Calculated properties

Q: What does CCSD(T)//ωB97X-D3(BJ) give for the gas-phase ion-pair formation e⁻ + MoCp(OMe) → MoCp⁺ + OCH3⁻ + e⁻ (remark: not checked against measurements)?
A: The 0 K thermochemical limit for the reaction is 9.32 eV.

Q: What does r²SCAN+rVV10 give for Ag(111) + 10.4 O/nm² (adsorbed on the bare surface) (0.86 nm² slab cell) (remark: a rebuilt layer, which a real surface needn't reach; from a provisional projection)?
A: The initial mean ICOHP of intact Ag–Ag backbonds, surface Ag later bonded to 1 added O is -0.60 eV and the avg. ICOHP (Ag–Ag back bonds, intact), after modification, surface Ag bound to 1 added O is -0.56 eV.

Task: estimate the r²SCAN on r²SCAN+rVV10 geometries result for a surface O atom (bonded to Hf, and to V of the adsorbate; accepting an H bond from O; level with the adsorbate-free surface's top heavy atom) beside the adsorbed product of the step O-H* + VO(OiPr)3 → O-VO(OiPr)2* + iPrOH on hydroxylated monoclinic HfO2(-111), with 2.3 terminal OH and 2.3 bridging OH per nm² (coverage 0.76 per nm²) (remark: the product may have lower forms).
Answer: Q_Bader of O (ground state) -1.07 e and O Bader charge (core-hole state, incl. hole charge) -0.69 e

Task: estimate the optB88-vdW//rev-vdW-DF2 result for the reaction Al(N(CH3)2)3* + ZrF4* → Al(N(CH3)2)3F* + ZrF3* on Al-terminated D023-ZrAl3(110) (remark: the same calculation in rev-vdW-DF2 missed its lab check).
Answer: reaction barrier referenced to the separately adsorbed reactants 1.54 eV

Q: What does HSE06 ΔSCF on r²SCAN+rVV10 geometries give for a Si atom (in SiH3; bonded to 3 H, and to 3 O of the surface) of the adsorbed product of the step O-H* + SiH3(NiPr2) → O-SiH3* + HNiPr2 on chlorinated α-Al2O3(0001), with 5.1 terminal Cl and 5.1 bridging OH per nm² (coverage 0.73 per nm²) (remark: its lab check passed, but had no case like this; the product may have lower forms)?
A: The BE(Si 2p3/2) relative to E_vac of the surface prior to adsorption (single-line experimental calibration) is 108.48 eV.

Task: estimate the DD-r²SCAN result for a Zn monovacancy adjacent to S at the O position in wurtzite ZnO (P63mc) (minimum-energy configuration at every charge state) (remark: not checked against measurements).
Answer: relaxation volume in charge state +1 with the Fermi level at the valence band maximum 7.7 Å3, relaxation volume ΔV_rel of the +1 charge state, Fermi energy at the conduction band edge 10.2 Å3, rate of change of the formation energy with equibiaxial tensile strain in (001), charge +1, Fermi level at the top of the valence band -96 meV/%, rate of change of the formation energy with uniaxial-stress tensile strain along [100], q = +1, Fermi energy at the valence band edge, lowest value over orientations -54 meV/% and max. dE_f/dε over orientations (uniaxial stress ∥ [100], tensile ε > 0, q = +1, EF = E_VBM) 10 meV/%

Q: What does DFT (PBEsol) give for Pca2₁ Hf0.5Zr0.5O2 with 12.5% Y on cation sites and 6.25% F on anion sites (fully relaxed at zero stress, one Hf14Zr14Y4O60F4 special quasirandom structure, uniform switching path that exchanges the polar and spacer layers) (remark: the same calculation in r2SCAN+rVV10 missed its lab check; real films switch at far lower fields)?
A: The intrinsic coercive field from max. dE/dP along the path, forward switching is 11.6 MV/cm and the theoretical intrinsic coercivity from the steepest slope of the polarization-reversal path, backward is 4.0 MV/cm.

Task: estimate the HISS + transition-state theory with a kT/h prefactor result for an O vacancy near the interface of amorphous Al2O3 on amorphous SiO2 (2.6 Å into the amorphous Al2O3 from interface 1, total charge +2, reaction: H in the O vacancy + H on a nearby anion → the vacancy + H2) (remark: one path at one site in one model; the H2 is bound to the site; not checked against measurements).
Answer: log10 kf (kf in s⁻¹, ZPE-corrected) at 125 °C 8.4 and log10 kf (kf in s⁻¹, ZPE-corrected) at 400 °C 10.5